* clean W(110), reaction MoCl5 → MoCl4* + Cl* at a full inhibitor layer of thiophene (bound by thiophene → C4H4S*; 2.7 per nm²), 1.48 nm² supercell, gas pressure 10 Pa: transition-state theory on optB88-vdW//r2SCAN+rVV10 (remark: not checked against measurements; from a constrained structure, not a true saddle; the adsorbed precursor is ionized, so this holds only at about one per cell; the product can fall back, so it assumes a further step that takes 1 s; with estimated vibrations) log10 of the net rate per site in s⁻¹, ignoring competing reactions (250 °C) -1.5, log10 of the net rate per site in s⁻¹, ignoring competing reactions (400 °C) -2.4, log10 of the net rate per site in s⁻¹, ignoring competing reactions (550 °C) -4.4
* a-TiO2 with a surface OH coverage of 4.1 per nm², reaction O-H* + MoO2Cl2 → O-MoO2Cl* + HCl at a full inhibitor layer of aniline (bound by aniline + OH* → C6H6N* + H2O; 2.7 per nm²), 1.46 nm² supercell, gas pressure 10 Pa: transition-state theory on optB88-vdW//r2SCAN+rVV10 (remark: not checked against measurements; one patch of a glass that a learned potential made; with estimated vibrations) log10 of the net rate per site in s⁻¹, ignoring competing reactions (250 °C) 4.2, log10 of the net rate per site in s⁻¹, ignoring competing reactions (400 °C) 4.2, log10 of the net rate per site in s⁻¹, ignoring competing reactions (550 °C) 4.1
* amorphous SiO2 with 4.1 OH per nm², carrying the product of O-H* + RuCpEt(CO)2 → O-Ru(C5H5)(CO)2* + C2H6, reaction Ru(C5H5)(CO)2* + H2 → RuH(C5H5)(CO)2* + H* (with that H on an atom that held the fragment, and then RuC7H6O2 leaves to the gas), 1.45 nm² supercell, gas pressure 10 Pa: transition-state theory on HSE06-D3(BJ)//r2SCAN+rVV10 (remark: not checked against measurements; an upper limit; one patch of a glass that a learned potential made; the precursor's own reaction is doubtful; the slab has a lower form) log10 of the net rate per site in s⁻¹, ignoring competing reactions (150 °C) -9.9, log10 of the net rate per site in s⁻¹, ignoring competing reactions (250 °C) -7.3, log10 of the net rate per site in s⁻¹, ignoring competing reactions (350 °C) -5.5, log10 of the net rate per site in s⁻¹, ignoring competing reactions (450 °C) -4.2
* bare Cu(111), reaction [C4H9S]* + SiH2I2 → I* + [C4H9S]SiH2I* at a full inhibitor layer of butanethiol (bound by BuSH → C4H9S* + ½ H2; 6.1 per nm²), 1.48 nm² cell, gas at 10 Pa: transition-state theory on r2SCAN+rVV10 (remark: not checked against measurements; a higher saddle may lie on the way; a product has no bond to the surface, and might desorb; an inhibitor lifts off the surface, over an unknown barrier; from a constrained structure, not a true saddle; includes a rearrangement of the surface; the product can fall back, so it assumes a further step that takes 1 s; the top may be a constrained point on the way into the layer; with estimated vibrations) log10 of the net rate per site in s⁻¹, ignoring competing reactions (250 °C) -23.7, log10 of the net rate per site in s⁻¹, ignoring competing reactions (400 °C) -18.2, log10 of the net rate per site in s⁻¹, ignoring competing reactions (550 °C) -15.3
* amorphous Ta2O5 with 4.7 OH per nm², reaction [C6H5N]H* + Ru(EtCp)2 → [C6H5N]Ru(EtCp)* + EtCpH (Ru(EtCp)2 = bis(ethylcyclopentadienyl)ruthenium) at a full inhibitor layer of aniline (bound by aniline + OH* → C6H6N* + H2O; 3.9 per nm²), 1.27 nm² cell, gas at 10 Pa: transition-state theory on HSE06-D3(BJ)//r2SCAN+rVV10 (remark: not checked against measurements; a higher saddle may lie on the way; a spectator ligand has slipped on or left its metal; an unconfirmed saddle; one patch of a glass that a learned potential made; the separated products may be too high; the slab has a lower form; with estimated vibrations) log10 of the net rate per site in s⁻¹, ignoring competing reactions (150 °C) -42.5, log10 of the net rate per site in s⁻¹, ignoring competing reactions (250 °C) -34.8, log10 of the net rate per site in s⁻¹, ignoring competing reactions (350 °C) -29.6
* Si(100)-(2×1):H with one H per dimer atom, reaction [C4H10O3P]* + Ru(tmm)(CO)3 → [C4H10O3P]Ru(tmm)(CO)2* + CO (Ru(tmm)(CO)3 = tricarbonyl(trimethylenemethane)ruthenium) at a full inhibitor layer of butylphosphonic acid (bound by BuPO3H2 + H* → PC4H10O3* + H2; 5.1 per nm²), 1.18 nm² supercell, gas pressure 10 Pa: transition-state theory on optB88-vdW//r2SCAN+rVV10 (remark: not checked against measurements; from a constrained structure, not a true saddle; the final products' energy is unknown; with estimated vibrations) log10 of the net rate per site in s⁻¹, ignoring competing reactions (150 °C) -63.8, log10 of the net rate per site in s⁻¹, ignoring competing reactions (250 °C) -51.5, log10 of the net rate per site in s⁻¹, ignoring competing reactions (350 °C) -43.1
* TiN(111) + 1 ML O (next-layer N sites) + 1/3 ML H (on O), reaction O-H* + HfCp2Cl2 → O-Hf(C5H5)2Cl* + HCl (HfCp2Cl2 = dichlorobis(cyclopentadienyl)hafnium), 0.93 nm² supercell, gas pressure 10 Pa: transition-state theory on r2SCAN+rVV10 (remark: this method missed its lab check on sticking probabilities; a lower path may exist) log10 of the net rate per site in s⁻¹, ignoring competing reactions (150 °C) -7.8, log10 of the net rate per site in s⁻¹, ignoring competing reactions (250 °C) -6.8, log10 of the net rate per site in s⁻¹, ignoring competing reactions (350 °C) -6.1, log10 of the net rate per site in s⁻¹, ignoring competing reactions (450 °C) -5.7
* clean Mo(110), reaction BuSH → C4H9S* + H* (BuSH = butanethiol), 1.12 nm² supercell, gas pressure 10 Pa: transition-state theory on optB88-vdW//r2SCAN+rVV10 (remark: r2SCAN+rVV10 missed its lab check on sticking probabilities; with estimated vibrations) log10 of the net rate per site in s⁻¹, ignoring competing reactions (150 °C) 4.4, log10 of the net rate per site in s⁻¹, ignoring competing reactions (250 °C) 4.4, log10 of the net rate per site in s⁻¹, ignoring competing reactions (350 °C) 4.3, log10 of the net rate per site in s⁻¹, ignoring competing reactions (450 °C) 4.3
* a-Al2O3 with a surface OH coverage of 7.2 per nm², reaction AlMe3 → AlMe2* + Me* (AlMe3 = trimethylaluminium) at a full inhibitor layer of aniline (bound by aniline + OH* → C6H6N* + H2O; 4.5 per nm²), less one molecule per cell,, 1.11 nm² supercell, gas pressure 10 Pa: transition-state theory on rev-vdW-DF2//r2SCAN+rVV10 (remark: not checked against measurements; one patch of a glass that a learned potential made; the product can fall back, so it assumes a further step that takes 1 s; the slab has a lower form; with estimated vibrations) log10 of the net rate per site in s⁻¹, ignoring competing reactions (150 °C) -3.7, log10 of the net rate per site in s⁻¹, ignoring competing reactions (250 °C) -6.0, log10 of the net rate per site in s⁻¹, ignoring competing reactions (350 °C) -7.6
* a-HfO2 with a surface OH coverage of 6.7 per nm², reaction O-H* + Hf(NMe2)4 → O-Hf(NMe2)3* + HNMe2 (Hf(NMe2)4 = tetrakis(dimethylamido)hafnium), 1.19 nm² supercell, gas pressure 10 Pa: transition-state theory on optB88-vdW//r2SCAN+rVV10 (remark: r2SCAN+rVV10 missed its lab check on sticking probabilities; a lower path may exist; includes a rearrangement of the surface; one patch of a glass that a learned potential made; with estimated vibrations) log10 of the net rate per site in s⁻¹, ignoring competing reactions (150 °C) 4.1, log10 of the net rate per site in s⁻¹, ignoring competing reactions (250 °C) 4.1, log10 of the net rate per site in s⁻¹, ignoring competing reactions (350 °C) 4.0, log10 of the net rate per site in s⁻¹, ignoring competing reactions (450 °C) 4.0
* clean Ru(0001), reaction Ru(EtCp)2 → C14H17Ru* + H* (by C-H scission; Ru(EtCp)2 = bis(ethylcyclopentadienyl)ruthenium) at a full inhibitor layer of butylamine (bound by BuNH2 → C4H10N* + ½ H2; 2.5 per nm²), 1.57 nm² supercell, gas pressure 10 Pa: transition-state theory on optB88-vdW//r2SCAN+rVV10 (remark: not checked against measurements; an unconfirmed saddle; assumes that the H is carried off; with estimated vibrations) log10 of the net rate per site in s⁻¹, ignoring competing reactions (150 °C) -1.8, log10 of the net rate per site in s⁻¹, ignoring competing reactions (250 °C) -1.8, log10 of the net rate per site in s⁻¹, ignoring competing reactions (350 °C) -1.7
* clean Pt(111), reaction SiMe2(NMe2)2 → SiMe2(NMe2)* + NMe2* (SiMe2(NMe2)2 = bis(dimethylamino)dimethylsilane), 1.07 nm² supercell, gas pressure 10 Pa: transition-state theory on optB88-vdW//r2SCAN+rVV10 (remark: r2SCAN+rVV10 missed its lab check on sticking probabilities; its electronic state is in doubt; the product can fall back, so it assumes a further step that takes 1 s; with estimated vibrations) log10 of the net rate per site in s⁻¹, ignoring competing reactions (150 °C) 0.9, log10 of the net rate per site in s⁻¹, ignoring competing reactions (250 °C) 1.7, log10 of the net rate per site in s⁻¹, ignoring competing reactions (350 °C) -0.4, log10 of the net rate per site in s⁻¹, ignoring competing reactions (450 °C) -2.7
* β-Si3N4(0001) with Si-H and NH surface densities of 6.0 and 6.0 nm⁻², reaction Si-H* + HfCl4 → Si-Cl* + HfHCl3, 1.50 nm² supercell, gas pressure 10 Pa: transition-state theory on ωB97M-V//r2SCAN+rVV10 (remark: r2SCAN+rVV10 missed its lab check on sticking probabilities) log10 of the net rate per site in s⁻¹, ignoring competing reactions (150 °C) -12.6, log10 of the net rate per site in s⁻¹, ignoring competing reactions (250 °C) -10.4, log10 of the net rate per site in s⁻¹, ignoring competing reactions (350 °C) -8.9, log10 of the net rate per site in s⁻¹, ignoring competing reactions (450 °C) -7.8
* a-MoO3 with 4.1 OH/nm² (Mo native oxide model), reaction hexyne → C6H10* (in which its C bonds to the surface's O; hexyne = 3-hexyne), 1.46 nm² supercell, gas pressure 10 Pa: transition-state theory on optB88-vdW//r2SCAN+rVV10 (remark: r2SCAN+rVV10 missed its lab check on sticking probabilities; one patch of a glass that a learned potential made; the path was followed in a higher electronic state; with estimated vibrations) log10 of the net rate per site in s⁻¹, ignoring competing reactions (150 °C) -4.8, log10 of the net rate per site in s⁻¹, ignoring competing reactions (250 °C) -4.1, log10 of the net rate per site in s⁻¹, ignoring competing reactions (350 °C) -3.5, log10 of the net rate per site in s⁻¹, ignoring competing reactions (450 °C) -3.7
* disordered RuO2 layer on Ru(0001), with 3.8 OH per nm² (a model of ruthenium's native oxide), reaction Ru(tmm)(CO)3 → Ru(tmm)(CO)2* + CO (Ru(tmm)(CO)3 = tricarbonyl(trimethylenemethane)ruthenium) at a full inhibitor layer of aniline (bound by aniline + OH* → C6H6N* + H2O; 3.8 per nm²), less one molecule per cell,, 1.57 nm² cell, gas at 10 Pa: transition-state theory on rev-vdW-DF2//r2SCAN+rVV10 (remark: not checked against measurements; from a constrained structure, not a true saddle; its electronic state is in doubt; one patch of a glass that a learned potential made; the true top may be higher; with estimated vibrations) log10 of the net rate per site in s⁻¹, ignoring competing reactions (150 °C) -13.1, log10 of the net rate per site in s⁻¹, ignoring competing reactions (250 °C) -10.9, log10 of the net rate per site in s⁻¹, ignoring competing reactions (350 °C) -9.3